{"compound": "TaV5", "space_group": "No. 189", "method": "LAK", "remark": "doubtful: it includes the strain energy of another functional's geometry", "ΔH_f [eV per atom]": 0.32}
{"compound": "ordered In0.75Ga0.25Te", "space_group": "No. 47", "system": "uniaxially strained by -0.8% along [010]", "method": "PET-OMAD-S (machine-learned potential)", "atomic volume [A^3/atom]": 27.9}
{"compound": "ordered Ba0.75Sr0.25O", "space_group": "No. 65", "method": "MACE-MPA-0 (machine-learned potential)", "atomic volume [A^3/atom]": 20.8}
{"compound": "K2PdZn2Cl8", "space_group": "C2/m", "method": "PET-OMat-S (machine-learned potential)", "ΔH_f [eV per atom]": -1.41}